Simulation summary

Q: What does r2SCAN+rVV10 give for the reaction Si3H8 → SiH2(SiH3)* + SiH3* on clean germanium (100) surface with p(2×2) ordering of buckled dimers (1.28 nm² supercell)?
A: The Si-Ge distance at the transition state (a bond that the reaction forms, shorter of two) is 2.65 Å, the Si-Ge distance at the transition state (a bond that the reaction forms, longer of two) is 2.77 Å, the transition-state distance of the cleaved Si-Si bond is 2.50 Å and the lower bound for the imaginary normal-mode frequency of the first-order saddle point is 198 cm⁻¹.